Simulation summary

Formula & Space group & System & Method & Remark & Surface energy relative to the bulk and H2 molecules [J/m²] \\
\hline
hexagonal ordered Sn0.5Ge0.5(10-10) & P6_3mc & d_slab = 7.5 Å, hydrogen termination & PBE+D3 & - & 0.464 \\
Ge-IV(110) & - & d_slab = 9.8 Å, hydrogen termination & DFT-PBEsol & - & 0.426 \\
Si(001) & - & d_slab = 20.4 Å, hydrogen termination & DFT (LDA) & doubtful: it includes the strain energy of another functional's geometry & 0.343 \\
trigonal GeSi5(11-20) & P3m1 & d_slab = 3.9 Å, hydrogen termination & PET-OMAD-S (machine-learned potential) & - & 0.160 \\
zinc-blende SiC(110) & - & d_slab = 10.8 Å, hydrogen termination & DFT-r2SCAN & doubtful: it includes the strain energy of another functional's geometry & -0.032 \\
rhombohedral ordered Si0.5Ge0.5(0001) & R-3m & d_slab = 19.2 Å, hydrogen termination & PET-OMat-S (machine-learned potential) & - & 0.209 \\
SnSi2Ge3 & I-4m2 & (100) surface, 6.1 Å film, hydrogen-capped & optB86b-vdW & doubtful: it includes the strain energy of another functional's geometry & 0.444 \\
lonsdaleite (C) & P6_3/mmc & (10-11) face, d_slab = 4.8 Å, hydrogen termination & DFT-PBE & - & -0.949 \\
trigonal Sn2SiGe3(11-20) & P3m1 & d_slab = 6.3 Å, hydrogen termination & DFT-r2SCAN & - & 0.284 \\
trigonal Si3Ge2Sn(11-20) & P3m1 & d_slab = 8.1 Å, hydrogen termination & DFT-PBEsol & - & 0.207 \\
monoclinic SnSiGe(010) & Cm & d_slab = 4.2 Å, hydrogen termination & PET-MAD-S 1.6 (machine-learned potential) & - & 0.374 \\
SnSi3 & Fmm2 & (100) surface, 8.1 Å film, hydrogen-capped & PET-MAD-S 1.6 (machine-learned potential) & - & 0.277 \\
tetragonal ordered Sn0.25Si0.25Ge0.5(110) & I-42d & d_slab = 4.2 Å, hydrogen termination & DFT-PBEsol & doubtful: it includes the strain energy of another functional's geometry & 0.333 \\